We ran r2SCAN on an O atom (bonded to 1 In and 3 Zn at 1.97 to 2.20 Å) in InGaZnO4 (amorphous, quench rate = 270 K/ps) (pristine, quenched model 4) (remark: such values missed their lab check; a learned potential made the glass) and found that its quadrupole coupling C_Q of ¹⁷O is 2.24 MHz and its field-gradient asymmetry η is 0.40.